Calculated properties

r2SCAN+rVV10 run on Se8TaZr3 [P-3m1] finished: density = 6.072 g cm⁻³, mean nearest-neighbour (NN) spacing = 2.669 Å, a-axis lattice constant = 3.719 Å, unit-cell parameter c = 24.80 Å, mean distance d_avg of the 6 nearest atoms from the Zr site = 2.679 Å
HSE06 hybrid DFT run on CsCuO [I4/mmm] finished: density = 4.701 g cm⁻³, mean nearest-neighbour (NN) spacing = 2.232 Å, a-axis lattice constant = 9.836 Å, unit-cell parameter c = 6.205 Å, mean distance d_avg of the 2 nearest atoms from the Cu site = 1.827 Å